crystal; space group; system; functional; remark; result
InGaZnO4; P2/m, #10; pair made of Mg replacing Zn and a Zn-on-Ga antisite defect (Mg_Zn–Zn_Ga), cation-ordered structure, total magnetic moment 1 μB for q = 0 and 0 μB for q = -1; HISS; such values missed their lab check; "relaxation energy (charge 0, from the geometry of charge -1) 1.07 eV; Huang Rhys factor (charge 0, from the geometry of charge -1) 31; effective phonon energy (charge 0, along the 0/-1 configuration coordinate) 30 meV; relaxation energy (charge -1, from the geometry of charge 0) 1.32 eV; Huang Rhys factor (charge -1, from the geometry of charge 0) 35; effective phonon energy (charge -1, along the 0/-1 configuration coordinate) 34 meV"
wurtzite GaN; P63mc; Be on Ga's site next to Fe on Ga's site, charge 0, spin 3, about C1 symmetry, nucleus: Ga with 4 N at 1.93 to 1.95 Å, 5.52 Å from the atom with the most spin; HSE; "a state with opposed spins is lower; not HSE06's ground state; the isotropic part lacks core polarization"; "principal ⁶⁹Ga hyperfine value (smallest in size) -15.8 MHz; principal ⁶⁹Ga hyperfine value (middle in size) -16.1 MHz; principal ⁶⁹Ga hyperfine value (largest in size) -16.3 MHz"
a-In–Ga–Zn–O with cation ratio In:Ga:Zn = 2:3:1; -; "Zn atom (bonded to 4 O; 3.43 Å from the defect) at interstitial H (charge -1; as a hydroxyl; nearest metals Ga at 2.3 Å, In at 2.7 Å, In at 2.8 Å, In at 3.1 Å and Ga at 3.2 Å)"; LAK on r2SCAN geometries; "such values missed their lab check; a learned potential made the glass; it may ionize in a larger cell; metals trap two of the electrons, and in HSE06 such forms are almost never as stable as charge +1; the sign means little, as η is near 1"; quadrupole coupling C_Q of ⁶⁷Zn 27.0 MHz
a-In-Zn-O (cation ratio In:Zn = 2:1); -; "O atom (bonded to 2 In and 2 Zn; 3.55 Å from the defect) at an O vacancy (charge 0; the missing O was bonded to 3 In; nearest metals In at 1.7 Å, In at 2.1 Å, In at 3.4 Å, In at 3.6 Å and In at 3.8 Å)"; r²SCAN; "not checked against measurements; a learned potential made the glass; it may ionize in a larger cell; with the core hole its sign may differ"; "initial-state O 1s binding-energy shift (relative to its element's mean in the defect-free film) 0.12 eV; initial-state O 1s binding-energy shift (relative to the same atom without the defect) -0.24 eV"
gaseous Sn(vinyl); -; name: vinyltin; G0W0@ωB97X-D3(BJ)//ωB97X-D3(BJ); not checked against measurements; "binding energy of occupied level 1 (counted from the highest, with levels of like energy grouped) 6.7 eV; binding energy of occupied level 2 (counted from the highest, with levels of like energy grouped) 9.0 eV; binding energy of occupied level 3 (counted from the highest, with levels of like energy grouped) 9.3 eV; binding energy of occupied level 4 (counted from the highest, with levels of like energy grouped) 10.4 eV; binding energy of occupied level 5 (counted from the highest, with levels of like energy grouped) 13.0 eV; binding energy of occupied level 6 (counted from the highest, with levels of like energy grouped) 13.4 eV"
β-Si3N4(0001) slab terminated by 6.0 OH and 6.0 NH per square nanometer of surface; -; "Cl atom (bonded to Si; accepting 2 H bonds from O) of intact adsorbed Si2Cl6, at a coverage of 0.67/nm²"; r2SCAN ΔSCF on r2SCAN+rVV10 geometries; "not checked against measurements; the surface is metastable, as it has a lower form; partly dissociated, with a bond stretched by over 18%; a bond of the surface opens"; "core-level Cl 2p3/2 binding-energy shift (relative to Cl bonded to Si in gaseous Si2Cl6) -2.69 eV; initial-state part of the Cl 2p3/2 shift (relative to Cl bonded to Si in gaseous Si2Cl6) -1.36 eV; final-state (screening) part of the Cl 2p3/2 shift (relative to Cl bonded to Si in gaseous Si2Cl6) -1.33 eV"
W-substituted R3m InGaZnO4 (Zn-site fraction 6.25%, dopant density 7.7×10²⁰ cm⁻³); -; Ga and Zn separated into different layers, periodic neutral dopants, undoped r2SCAN lattice parameters, site sym. 3m, w/o SOC; r²SCAN; the same calculation in HSE06 missed its lab check; calculated change in the band gap on doping (between the host-like band edges) 0.033 eV
a-In–Ga–Zn–O with cation ratio In:Ga:Zn = 1:1:4; -; "Zn atom (with a share of the trapped electrons; neighbours O at 2.03, 2.03 and 2.10 Å; nearest metal Ga at 2.49 Å; 1.74 Å from the defect) at an O vacancy holding one H (charge -1; as H on metal; the missing O was bonded to 1 Ga and 2 Zn; nearest metals Ga at 1.6 Å, Zn at 1.7 Å, Zn at 2.3 Å, Zn at 3.1 Å and Zn at 3.2 Å)"; r²SCAN; "such values missed their lab check; a learned potential made the glass; metals trap two of the electrons, and in HSE06 such forms are almost never as stable as charge +1; the sign means little, as η is near 1"; "quadrupole coupling C_Q of ⁶⁷Zn -16.7 MHz; field-gradient asymmetry η 0.99"